DFT results

Calculations on Mg2Ni6C (space group P4/mmm) with HSE06 yield a calculated VBM–CBM gap of 0.00 eV.
With r2SCAN+rVV10, we obtain for Au₃Rb₃Sb₂ (space group R3̄m) an E_above_hull of 0.0 meV atom⁻¹, a cohesive energy Ec of 2.95 eV atom⁻¹, a volumetric mass density of 7.02 g/cm³ and an E_form (SOC) of -0.498 eV atom⁻¹.
Calculations on AlCrFeMn (space group R3m) with r²SCAN yield a d ln μ/d ln V of the magnetic moment μ of 1.48 and a bulk modulus of elasticity of 103 GPa.
With r²SCAN, we obtain for AlF₆Sr (space group Fm3̄m) a real part ε1 of the complex permittivity for 633 nm light of 1.3 and an imaginary part of the dielectric constant at a wavelength of 633 nm of 0.03.
Calculations on B₄Hf₂Mn₅ (space group Fmmm) with r²SCAN yield a nearest-neighbour Mn–B distance of 1.96 Å and a nearest-neighbour Hf–B distance of 2.62 Å.
With r2SCAN+rVV10, we obtain for Rb4U3PuSe8 (space group R-3m) a U spin moment magnitude (with SOC) of 2.50 μ_B, a Pu spin moment magnitude (with SOC) of 4.81 μ_B and a net spin moment with SOC of 13.52 μB per formula unit.
With r2SCAN+rVV10, we obtain for Na₂Np₂Se₆U (space group C2/m) an electron effective mass along [010] of 0.85 m0, a me* along a of 1.5 m0 and a conduction-band effective mass normal to the (001) plane of 30 m0.
Calculations on C₂₀H₂₃N₃O₆S₂ (space group P1) with r2SCAN+rVV10 yield an E_above_hull of 264 meV atom⁻¹, a cohesive energy Ec of 4.75 eV atom⁻¹ and a volumetric mass density of 1.51 g/cm³.
With r2SCAN+U, we obtain for AgFeGe₂O₆ (space group C2/c) a mean Bader basin volume V_Bader of Ag of 18.0 Å³, a mean Bader basin volume V_Bader of Fe of 7.7 Å³, a mean Bader basin volume V_Bader of Ge of 7.5 Å³ and a mean Bader basin volume V_Bader of O of 13.4 Å³.
With r²SCAN, we obtain for FGeO₄P (space group Pnma) a shear elastic modulus of 67.6 GPa, a Young modulus of 165 GPa, a Poisson ratio (ν) of 0.22, a volumetric mass density of 4.04 g/cm³, a bulk modulus of elasticity of 85.6 GPa and a universal anisotropy index A^U of 1.4.
Calculations on CaGaGe (space group P63/mmc) with r²SCAN yield a n(Ga 4s) per atom summed over filled states of 1.2, a centre of gravity of the occupied Ga 4s states with respect to the Fermi energy of -7.22 eV, a n(Ga 4p) per atom summed over filled states of 2.4, a centre of gravity of the occupied Ga 4p states with respect to the Fermi energy of -3.70 eV, a n(Ge 4s) per atom summed over filled states of 1.4 and a centre of gravity of the occupied Ge 4s states with respect to the Fermi energy of -9.10 eV.
Calculations on Mg2PdPt (space group I4/mmm) with r²SCAN yield a hyperbolic bandwidth of 0.00 eV and a mean imaginary part of the interband dielectric function from 800 to 2500 nm of 29.